DFT results

Task: estimate the SCAN result for Sr₃Al₂Si₂ (Immm) (remark: doubtful: it includes the strain energy of another functional's geometry).
Answer: heat of formation -0.47 eV per atom

Task: estimate the MACE-MPA-0 (machine-learned potential) result for TaTiW₂ (P4/mmm).
Answer: heat of formation -0.01 eV per atom

Q: What does PET-OMat-S (machine-learned potential) give for Mo₂Al₃ (I4/mmm)?
A: The heat of formation is -0.10 eV per atom.

Task: estimate the MACE-MPA-0 (machine-learned potential) result for Al₂CGe (P6₃/mmc).
Answer: heat of formation 0.01 eV per atom

Task: estimate the PBE+D3(BJ) result for Cd4SeS3 (P-43m) (remark: doubtful: it includes the strain energy of another functional's geometry).
Answer: heat of formation -0.66 eV per atom

Task: estimate the DFT (PBEsol) result for Mg₃ZnSe₄ (P4̄3m).
Answer: heat of formation -1.07 eV per atom

Q: What does PET-OMat-S (machine-learned potential) give for VZrC2 (P-6m2)?
A: The heat of formation is -0.34 eV per atom.

Q: What does MACE-MPA-0 (machine-learned potential) give for CaPd₅ (P6/mmm)?
A: The heat of formation is -0.37 eV per atom.

Task: estimate the DFT (LDA) result for LiGa2Sn (Fm-3m) (remark: doubtful: it includes the strain energy of another functional's geometry).
Answer: heat of formation -0.07 eV per atom

Task: estimate the DFT (r2SCAN) result for SnHfO₄ (Cmmm).
Answer: heat of formation -2.92 eV per atom

Task: estimate the optB88-vdW result for chalcopyrite AgAlTe₂.
Answer: heat of formation -0.37 eV per atom

Q: What does DFT (LDA) give for SiC (P6₃/mmc)?
A: The heat of formation is 0.47 eV per atom.
Measurements on SiC (3C, F-43m) find a formation enthalpy of -62.7 kJ/mol, or -0.325 eV/atom (298 K).